the gas-phase oxidative addition RuH2(PF3)3 + H2 → RuH4(PF3)3 by ωB97X-D3(BJ) (remark: a species has a lower, rearranged form) → Hirshfeld charge on the Ru in the product 0.02 e
gas-phase reaction Ru(chd)(CO)2 + Si(NH2)4 → RuH(NHSi(NH2)3)(chd)(CO)2, second reactant: a molecular model of an amino group; surface modeled: silicon nitride; chd: 1,3-cyclohexadiene by ωB97X-D3(BJ) (remark: a species has a lower, rearranged form; the path may end in a higher isomer of the product) → Hirshfeld charge on the Ru in the product 0.37 e
gas-phase reaction Ru(dmbd)(CO)2 + SiH3NHSiH3 → RuH(N(SiH3)2)(dmbd)(CO)2, second reactant: a molecular model of an imide bridge; surface modeled: silicon nitride; dmbd: 2,3-dimethylbutadiene by ωB97X-D3(BJ) (remark: the new group bends back onto the metal, which a surface may not allow) → Hirshfeld charge on the Ru in the product 0.30 e
gas-phase reaction of Ru(CO)4 with H2O giving the oxidative-addition product RuH(OH)(CO)4 by ωB97X-D3(BJ) → Hirshfeld charge on the Ru in the product 0.28 e
the gas-phase reaction RuO4 + Si(NH2)(OSiH3)3 → RuO3(OSi(OSiH3)3)(NH2), second reactant: a molecular model of an amino group on oxide; surface modeled: silicon oxynitride by ωB97X-D3(BJ) (remark: a species has a lower, rearranged form) → Hirshfeld charge on the Ru in the product 1.03 e, Hirshfeld charge on the Si at the reaction site in the product 0.57 e
the gas-phase addition RuO4 + SiH2Cl2 → RuO3(SiH2ClO)Cl by ωB97X-D3(BJ) (remark: a species has a lower, rearranged form) → Hirshfeld charge on the Ru in the product 1.02 e, Hirshfeld charge on the Si in the product 0.39 e
gas-phase reaction RuO4 + Si(NH2)4 → RuO3(NHSi(NH2)3)(OH), second reactant: a molecular model of an amino group; surface modeled: silicon nitride by ωB97X-D3(BJ) (remark: a species has a lower, rearranged form) → Hirshfeld charge on the Ru in the product 1.00 e
the gas-phase oxidative addition Ru(CH3)Cp(CO) + SiH2Cl2 → Ru(SiH2Cl)(CH3)CpCl(CO) by ωB97X-D3(BJ) (remark: the bond is only partly broken in the product) → Hirshfeld charge on the Ru in the product 0.35 e